First-principles data

Compound  Space group  Theory  Shear modulus [GPa]  Young's modulus [GPa]
FeF3  Pm-3m  r²SCAN+U  52  136
orthorhombic Hf3InN  Cmcm, no. 63  r2SCAN  84  212